{"formula": "elemental rhodium (Rh)", "sg": "Fm-3m", "case": "interstitial H (H_i) diffusion, H2 pressure of 1 bar, dilute-solution approximation, neglecting tunneling and compound formation", "xc": "PBEsol + harmonic transition-state theory on rescaled r2SCAN geometries and vibrations", "remark": "the same calculation in r2SCAN missed its lab check on activation energies", "log₁₀[Φ/(atoms m⁻¹ s⁻¹)] at 100 °C": 11.4, "log₁₀[Φ/(atoms m⁻¹ s⁻¹)] at 400 °C": 15.0, "log₁₀[Φ/(atoms m⁻¹ s⁻¹)] at 800 °C": 16.6}
{"formula": "scandium trialuminide (Al3Sc)", "sg": "Pm-3m", "case": "interstitial O (O_i) diffusion, H2O and H2 partial pressures of 1 bar each, dilute-solution approximation, compound formation neglected", "xc": "r2SCAN+rVV10 + harmonic transition-state theory on rescaled r2SCAN geometries and vibrations", "remark": "not checked against measurements; beyond the dilute limit, so only a formal value", "log₁₀[Φ/(atoms m⁻¹ s⁻¹)] at 100 °C": 24.6, "log₁₀[Φ/(atoms m⁻¹ s⁻¹)] at 400 °C": 22.8, "log₁₀[Φ/(atoms m⁻¹ s⁻¹)] at 800 °C": 22.1}
{"formula": "hafnium(IV) carbide (HfC)", "sg": "Fm-3m", "case": "interstitial H (H_i) diffusion, H2 pressure of 1 bar, dilute-solution approximation, neglecting tunneling and compound formation", "xc": "r2SCAN+rVV10 + harmonic transition-state theory on rescaled r2SCAN geometries and vibrations", "remark": "not checked against measurements", "log₁₀[Φ/(atoms m⁻¹ s⁻¹)] at 100 °C": -0.9, "log₁₀[Φ/(atoms m⁻¹ s⁻¹)] at 400 °C": 7.9, "log₁₀[Φ/(atoms m⁻¹ s⁻¹)] at 800 °C": 12.0}
{"formula": "metallic silver (Ag)", "sg": "Fm-3m", "case": "interstitial O (O_i) diffusion, at 1 bar O2, assuming a dilute solution and no compound formation", "xc": "r2SCAN + harmonic transition-state theory", "remark": "this method missed its lab check on diffusivities", "log₁₀[Φ/(atoms m⁻¹ s⁻¹)] at 100 °C": 10.0, "log₁₀[Φ/(atoms m⁻¹ s⁻¹)] at 400 °C": 13.6, "log₁₀[Φ/(atoms m⁻¹ s⁻¹)] at 800 °C": 15.4}
{"formula": "titanium trialuminide (TiAl3)", "sg": "I4/mmm", "case": "interstitial C (C_i) diffusion, approximately isotropic, value for the fastest direction, CH4 and H2 at 1 bar each, hypothetical dilute solid solution with no compound phases", "xc": "r2SCAN+rVV10 + harmonic transition-state theory on rescaled r2SCAN geometries and vibrations", "remark": "not checked against measurements; beyond the dilute limit, so only a formal value", "log₁₀[Φ/(atoms m⁻¹ s⁻¹)] at 800 °C": 12.4}
{"formula": "Ni-Al compound Ni2Al3", "sg": "P-3m1", "case": "interstitial H (H_i) diffusion, without tunneling correction, along the fastest diffusion direction, weak anisotropy, p(H2) = 1 bar, dilute-solution approximation, compound formation ignored", "xc": "r2SCAN + harmonic transition-state theory", "remark": "not checked against measurements", "log₁₀[Φ/(atoms m⁻¹ s⁻¹)] at 100 °C": 5.9, "log₁₀[Φ/(atoms m⁻¹ s⁻¹)] at 400 °C": 12.0, "log₁₀[Φ/(atoms m⁻¹ s⁻¹)] at 800 °C": 14.9}
{"formula": "copper dialuminide (CuAl2)", "sg": "I4/mcm", "case": "interstitial N (N_i) diffusion, along the fastest direction [001], p(N2) = 1 bar, assuming a dilute solution and no compound formation", "xc": "r2SCAN + harmonic transition-state theory", "remark": "not checked against measurements; beyond the dilute limit, so only a formal value", "log₁₀[Φ/(atoms m⁻¹ s⁻¹)] at 100 °C": 13.8, "log₁₀[Φ/(atoms m⁻¹ s⁻¹)] at 400 °C": 15.7, "log₁₀[Φ/(atoms m⁻¹ s⁻¹)] at 800 °C": 16.7}
{"formula": "Al", "sg": "Fm-3m", "case": "O migration by the interstitial mechanism, under 1 bar each of H2O and H2, as if the solution stayed dilute and no compound formed", "xc": "r2SCAN + harmonic transition-state theory", "remark": "this method missed its lab check on diffusivities; beyond the dilute limit, so only a formal value", "log₁₀[Φ/(atoms m⁻¹ s⁻¹)] at 100 °C": 20.7, "log₁₀[Φ/(atoms m⁻¹ s⁻¹)] at 400 °C": 20.9, "log₁₀[Φ/(atoms m⁻¹ s⁻¹)] at 800 °C": 21.1}
{"formula": "hafnium metal (Hf)", "sg": "P63/mmc", "case": "interstitial O (O_i) diffusion, along the fastest axis, almost isotropic, O2 pressure of 1 bar, dilute-solution approximation, compound formation neglected", "xc": "r2SCAN+rVV10 + harmonic transition-state theory on rescaled r2SCAN geometries and vibrations", "remark": "the same calculation in r2SCAN missed its lab check on diffusivities; beyond the dilute limit, so only a formal value", "log₁₀[Φ/(atoms m⁻¹ s⁻¹)] at 100 °C": 69.5, "log₁₀[Φ/(atoms m⁻¹ s⁻¹)] at 400 °C": 46.5, "log₁₀[Φ/(atoms m⁻¹ s⁻¹)] at 800 °C": 35.9}
{"formula": "copper (Cu)", "sg": "Fm-3m", "case": "interstitial S (S_i) diffusion, at 1 bar S2, assuming a dilute solution and no compound formation", "xc": "PBEsol + harmonic transition-state theory on rescaled r2SCAN geometries and vibrations", "remark": "not checked against measurements; the small cell strains the saddle, raising its energy", "log₁₀[Φ/(atoms m⁻¹ s⁻¹)] at 100 °C": -16.6, "log₁₀[Φ/(atoms m⁻¹ s⁻¹)] at 400 °C": -1.2, "log₁₀[Φ/(atoms m⁻¹ s⁻¹)] at 800 °C": 6.1}
{"formula": "Ni3Si", "sg": "Pm-3m", "case": "B migration by the interstitial mechanism, under 1 bar each of B2H6 and H2, as if the solution stayed dilute and no compound formed", "xc": "PBEsol + harmonic transition-state theory on rescaled r2SCAN geometries and vibrations", "remark": "not checked against measurements; beyond the dilute limit, so only a formal value", "log₁₀[Φ/(atoms m⁻¹ s⁻¹)] at 400 °C": 11.4, "log₁₀[Φ/(atoms m⁻¹ s⁻¹)] at 800 °C": 17.7}
{"formula": "nickel (Ni)", "sg": "Fm-3m", "case": "interstitial N (N_i) diffusion, ferromagnetic, 1 bar N2, assuming a dilute solution and no compound formation", "xc": "r2SCAN + harmonic transition-state theory on rescaled RPBE geometries and vibrations", "remark": "the same calculation in RPBE missed its lab check on diffusivities; this functional tends to overestimate metals' moments", "log₁₀[Φ/(atoms m⁻¹ s⁻¹)] at 100 °C": -15.0, "log₁₀[Φ/(atoms m⁻¹ s⁻¹)] at 400 °C": -0.2, "log₁₀[Φ/(atoms m⁻¹ s⁻¹)] at 800 °C": 6.7}
{"formula": "molybdenum (Mo)", "sg": "Im-3m", "case": "interstitial S (S_i) diffusion, at 1 bar S2, assuming a dilute solution and no compound formation", "xc": "r2SCAN + harmonic transition-state theory", "remark": "not checked against measurements; the barrier differs much at the rougher settings that chose the path", "log₁₀[Φ/(atoms m⁻¹ s⁻¹)] at 100 °C": -32.7, "log₁₀[Φ/(atoms m⁻¹ s⁻¹)] at 400 °C": -10.7, "log₁₀[Φ/(atoms m⁻¹ s⁻¹)] at 800 °C": -0.5}
{"formula": "gold dialuminide (AuAl2)", "sg": "Fm-3m", "case": "interstitial N (N_i) diffusion, NH3 and H2 partial pressures of 1 bar each, dilute-solution approximation, compound formation neglected", "xc": "r2SCAN+rVV10 + harmonic transition-state theory on rescaled r2SCAN geometries and vibrations", "remark": "not checked against measurements", "log₁₀[Φ/(atoms m⁻¹ s⁻¹)] at 100 °C": -7.5, "log₁₀[Φ/(atoms m⁻¹ s⁻¹)] at 400 °C": 6.6, "log₁₀[Φ/(atoms m⁻¹ s⁻¹)] at 800 °C": 13.3}
{"formula": "cobalt monoaluminide (CoAl)", "sg": "Pm-3m", "case": "interstitial O (O_i) diffusion, H2O and H2 partial pressures of 1 bar each, dilute-solution approximation, compound formation neglected", "xc": "RPBE + harmonic transition-state theory on rescaled r2SCAN geometries and vibrations", "remark": "not checked against measurements; run without spin, though r2SCAN would give the crystal moments; the barrier differs much at the rougher settings that chose the path", "log₁₀[Φ/(atoms m⁻¹ s⁻¹)] at 100 °C": -18.2, "log₁₀[Φ/(atoms m⁻¹ s⁻¹)] at 400 °C": -1.0, "log₁₀[Φ/(atoms m⁻¹ s⁻¹)] at 800 °C": 7.0}
{"formula": "vanadium aluminium carbide (V2AlC)", "sg": "P63/mmc", "case": "interstitial H (H_i) diffusion, without tunneling correction, along the fastest diffusion direction, parallel to the (001) plane, p(H2) = 1 bar, dilute-solution approximation, compound formation ignored", "xc": "PBEsol + harmonic transition-state theory on rescaled r2SCAN geometries and vibrations", "remark": "not checked against measurements", "log₁₀[Φ/(atoms m⁻¹ s⁻¹)] at 100 °C": 11.3, "log₁₀[Φ/(atoms m⁻¹ s⁻¹)] at 400 °C": 14.7, "log₁₀[Φ/(atoms m⁻¹ s⁻¹)] at 800 °C": 16.3}
{"formula": "titanium(III) nitride (TiN)", "sg": "Fm-3m", "case": "interstitial O (O_i) diffusion, at 1 bar O2, assuming a dilute solution and no compound formation", "xc": "r2SCAN+rVV10 + harmonic transition-state theory on rescaled r2SCAN geometries and vibrations", "remark": "not checked against measurements", "log₁₀[Φ/(atoms m⁻¹ s⁻¹)] at 100 °C": -26.2, "log₁₀[Φ/(atoms m⁻¹ s⁻¹)] at 400 °C": -6.5, "log₁₀[Φ/(atoms m⁻¹ s⁻¹)] at 800 °C": 2.7}
{"formula": "iridium (Ir)", "sg": "Fm-3m", "case": "interstitial S (S_i) diffusion, at 1 bar S2, assuming a dilute solution and no compound formation", "xc": "RPBE + harmonic transition-state theory on rescaled r2SCAN geometries and vibrations", "remark": "not checked against measurements; the small cell strains the interstitial, raising its energy; the small cell strains the saddle, raising its energy", "log₁₀[Φ/(atoms m⁻¹ s⁻¹)] at 100 °C": -66.6, "log₁₀[Φ/(atoms m⁻¹ s⁻¹)] at 400 °C": -29.3, "log₁₀[Φ/(atoms m⁻¹ s⁻¹)] at 800 °C": -11.9}
{"formula": "titanium disilicide (TiSi2)", "sg": "Fddd", "case": "interstitial P (P_i) diffusion, in its equilibrium configuration P kicks out a host Si and occupies its site, along the fastest diffusion direction [100] (a shortest, c longest), P2 pressure of 1 bar, assuming a dilute solution and no compound formation", "xc": "r2SCAN+rVV10 + harmonic transition-state theory on rescaled r2SCAN geometries and vibrations", "remark": "not checked against measurements; a lower, broken-up form of the interstitial isn't counted; one saddle of the network is mostly a move of host atoms, with an assumed prefactor; an unconverged hop may be higher", "log₁₀[Φ/(atoms m⁻¹ s⁻¹)] at 100 °C": -1.0, "log₁₀[Φ/(atoms m⁻¹ s⁻¹)] at 400 °C": 6.9, "log₁₀[Φ/(atoms m⁻¹ s⁻¹)] at 800 °C": 10.6}
{"formula": "columbium (Nb)", "sg": "Im-3m", "case": "interstitial O (O_i) diffusion, H2O and H2 partial pressures of 1 bar each, dilute-solution approximation, compound formation neglected", "xc": "PBEsol + harmonic transition-state theory on rescaled r2SCAN geometries and vibrations", "remark": "the same calculation in r2SCAN missed its lab check on diffusivities; beyond the dilute limit, so only a formal value", "log₁₀[Φ/(atoms m⁻¹ s⁻¹)] at 100 °C": 26.4, "log₁₀[Φ/(atoms m⁻¹ s⁻¹)] at 400 °C": 23.7, "log₁₀[Φ/(atoms m⁻¹ s⁻¹)] at 800 °C": 22.7}
{"formula": "tantalum(III) nitride (TaN)", "sg": "P-6m2", "case": "interstitial O (O_i) diffusion, parallel to [001], where diffusion is fastest, H2O and H2 partial pressures of 1 bar each, dilute-solution approximation, ignoring compound formation", "xc": "r2SCAN + harmonic transition-state theory", "remark": "not checked against measurements; a lower path may have been missed", "log₁₀[Φ/(atoms m⁻¹ s⁻¹)] at 100 °C": -69.7, "log₁₀[Φ/(atoms m⁻¹ s⁻¹)] at 400 °C": -29.6, "log₁₀[Φ/(atoms m⁻¹ s⁻¹)] at 800 °C": -10.9}
{"formula": "titanium monosilicide (TiSi)", "sg": "Pnma", "case": "interstitial F (F_i) diffusion, parallel to [010], where diffusion is fastest, HF and H2 partial pressures of 1 bar each, dilute-solution approximation, ignoring compound formation", "xc": "PBEsol + harmonic transition-state theory on rescaled r2SCAN geometries and vibrations", "remark": "not checked against measurements", "log₁₀[Φ/(atoms m⁻¹ s⁻¹)] at 100 °C": -25.4, "log₁₀[Φ/(atoms m⁻¹ s⁻¹)] at 400 °C": -6.3, "log₁₀[Φ/(atoms m⁻¹ s⁻¹)] at 800 °C": 2.6}
{"formula": "Ru-Al compound Ru2Al3", "sg": "I4/mmm", "case": "interstitial N (N_i) diffusion, 1 bar N2 atmosphere, fastest transport direction, lying in the (001) plane, ideal dilute solution assumed, compound formation excluded", "xc": "r2SCAN + harmonic transition-state theory", "remark": "not checked against measurements; reaching this path from the most stable site may cost more", "log₁₀[Φ/(atoms m⁻¹ s⁻¹)] at 100 °C": -6.2, "log₁₀[Φ/(atoms m⁻¹ s⁻¹)] at 400 °C": 4.4, "log₁₀[Φ/(atoms m⁻¹ s⁻¹)] at 800 °C": 9.4}
{"formula": "palladium (Pd)", "sg": "Fm-3m", "case": "interstitial O (O_i) diffusion, at 1 bar O2, assuming a dilute solution and no compound formation", "xc": "RPBE + harmonic transition-state theory on rescaled r2SCAN geometries and vibrations", "remark": "the same calculation in r2SCAN missed its lab check on diffusivities; run without spin, though r2SCAN would give the crystal moments", "log₁₀[Φ/(atoms m⁻¹ s⁻¹)] at 100 °C": -4.3, "log₁₀[Φ/(atoms m⁻¹ s⁻¹)] at 400 °C": 5.6, "log₁₀[Φ/(atoms m⁻¹ s⁻¹)] at 800 °C": 10.3}